## ordered Ga₀.₅Al₀.₅As (P3m1, no. 156), at 8 GPa
r²SCAN results
calculated band gap: 1.5 eV

## Be2C (Fm-3m), at 5 GPa
GW (G0W0@PBE) results
calculated band gap: 2.0 eV